{"compound": "W2Nb2VTaC6", "space_group": "Amm2", "method": "r2SCAN", "remark": "doubtful: the cell and its end members may not have kept one structure", "formation energy referenced to the I4mm phases of TaNbWC3 and VNbWC3 [meV atom⁻¹]": 7.094}